Calculated properties

Si3H8 on Si-terminated hexagonal MoSi2(10-11) by detailed balance with unit sticking on r2SCAN+rVV10//rev-vdW-DF2 (remark: the same calculation in rev-vdW-DF2 missed its lab check on binding energies) → log10 of the desorption rate constant in s⁻¹ (200 °C) 11.6, log10 of the desorption rate constant in s⁻¹ (300 °C) 12.3, log10 of the desorption rate constant in s⁻¹ (400 °C) 12.8
(110) facet of CoSi2, Co/Si-terminated, with adsorbed CHC, cell cross-section 1.21 nm^2 by r2SCAN+rVV10//rev-vdW-DF2 (remark: not checked against measurements; lies above a mixture of thinner and denser layers in rev-vdW-DF2) → mean formation energy per adsorbate (7.4 per nm², against CH4(g) and H2(g)) 3.76 eV, mean formation energy per adsorbate (8.2 per nm², against CH4(g) and H2(g)) 3.88 eV
clean amorphous InGaZnO4, N atom (bonded to 2 C and Hf) of intact adsorbed HfCp(NMe2)3, at a coverage of 0.86/nm² by PBEsol ΔSCF on r2SCAN+rVV10 geometries (remark: not checked against measurements; one small patch, and a learned potential made the glass) → core-level N 1s binding-energy shift (relative to N bonded to 2 C and Hf in gaseous HfCp(NMe2)3) 0.50 eV
bare anatase TiO2(101), ligand transfer O* + Hhfac → O-H* + hfac*, which hands hfac to a top Ti atom (originally bonded to 5 O), 1.55 nm^2 surface supercell by HSE06-D3(BJ)//r2SCAN+rVV10 (remark: not checked against measurements) → adsorption energy before reaction (negative if bound) -0.97 eV, reaction energy (from the separated reactants to the product) -1.07 eV, reaction energy (from the separated reactants to the product, in the surface's lowest form found) -1.47 eV
diamond (C), substitutional copper (Cu(C)), defect conc. 1E20/cm3, q = -1, 2 unpaired e⁻, excl. free-carrier scattering by HSE06 (partly with r2SCAN force constants) + T-matrix and Boltzmann transport (remark: the same calculation in r2SCAN missed its lab check on dopants that give free carriers; leaves out scattering by the defect's spin or reorientation; rough, as its spin state depends on the k-points) → mean phonon-defect scattering rate from the mass change alone (4 THz) 0.97 ns⁻¹, mean phonon-defect scattering rate from the mass change alone (6 THz) 7.6 ns⁻¹, mean phonon-defect scattering rate from the mass change alone (8 THz) 54 ns⁻¹, mean phonon-defect scattering rate from the mass change alone (12 THz) 340 ns⁻¹, mean phonon-defect scattering rate from the mass change alone (16 THz) 85 ns⁻¹, mean phonon-defect scattering rate from the mass change alone (24 THz) 74 ns⁻¹
gas-phase reaction AgCl(CNMe) → AgCl + CNMe, CNMe: methyl isocyanide by CCSD(T)//PBE0-D3(BJ) (remark: not checked against measurements) → bond dissociation enthalpy at 298 K 163.0 kJ/mol
dissociative attachment (e + VI → V⁻ + I, gas phase) by CCSD(T)//ωB97X-D3(BJ) (remark: not checked against measurements; includes a large, rough spin-orbit shift) → thermochemical threshold energy at 0 K 2.42 eV
hexagonal TiPdGe [P-62m, #189], at the r2SCAN equilibrium geometry by HSE06 + Boltzmann transport with a constant mean free path (remark: not checked against measurements) → transverse orbital magnetoresistance Δρ/ρ (averaged over three axes, with field times mean free path at 100 T nm) 2.2 %, transverse orbital magnetoresistance Δρ/ρ (averaged over three axes, with field times mean free path at 1000 T nm) 85 %, longitudinal orbital magnetoresistance Δρ/ρ (averaged over three axes, with field times mean free path at 100 T nm) 0.77 %, longitudinal orbital magnetoresistance Δρ/ρ (averaged over three axes, with field times mean free path at 1000 T nm) 10 %
one Ag atom on free-standing monolayer h-BN with a four-atom hole (one N and its three neighbours), where it lands by r2SCAN+rVV10 (remark: this method missed its lab check) → distance from the sheet's mid-plane 0.11 Å
the first intermediate in the aqueous cleavage of the Si-O bond of Si(NH2)(OH)2-OSiH3 (a cluster model of silicon oxynitride) by HF, 3 further explicit waters, etchant at 1 mol/L, associative path; at this point: adduct by ωB97M-V/SMD//B3LYP-D4 → Si-O Wiberg bond order (bond to the leaving group) 0.68, intrinsic atomic orbital charge on the central Si 1.91 e, intrinsic atomic orbital charge on the leaving O -1.03 e, Si-F Wiberg bond order (new bond) 0.51
O on an interstitial site of the asymmetric 53° grain boundary (12,-10,-2,3)/(-4,-6,10,13) of hcp Ru, site at rank 30 of 161 in descending stability according to a machine-learned interatomic potential, solute atoms per area 0.77 nm⁻² by r2SCAN → shortest O-Ru distance 1.98 Å, Bader charge of the O solute -0.98 e, Voronoi volume of the O solute 11.2 Å³
the gas-phase abstraction SiH2I2 + H → SiH2I + HI by ωB97X-D3(BJ) → Si-I distance (reacting bond in the first reactant) 2.41 Å, Si-I Mayer bond order (reacting bond in the first reactant) 1.18, Hirshfeld charge on the Si in the first reactant 0.24 e